r2SCAN molecular dynamics predicts that the recoil ejection of AlF2 from the surface of AlN(0001) covered with ¾ F per top-layer Al (AlF$_{2}$ with its shared ligands kicked outward normal to the surface, its Al bonded to 3 surface N atoms and its F atoms making 2 bonds to surface Al, Al 1.69 Å under the uppermost atom, 1.00 nm², 0 K) (remark: not checked against measurements) has an estimated kinetic energy of outward center-of-mass motion of escaped AlF$_{2}$ for a recoil of 18.94 eV of 1.09 eV and an estimated kinetic energy of outward center-of-mass motion of escaped AlF$_{2}$ for a recoil of 19.72 eV of 2.64 eV.